Simulation summary

diamond cubic Si in Fd-3m, interstitial Tc, charge 0, spin 1/2, about D2d symmetry, nucleus: Si with 4 Si at 2.35 to 2.39 Å and 1 Tc at 2.74 Å, 2.74 Å from the atom with the most spin, mean of 4 alike
functional: HSE06
remark: sensitive to the k-mesh
net spin on the atom (in its Voronoi cell): 0.002 electrons
net s spin on the atom (in its PAW sphere): -0.002 electrons
net p spin on the atom (in its PAW sphere): -0.009 electrons
net d spin on the atom (in its PAW sphere): 0.005 electrons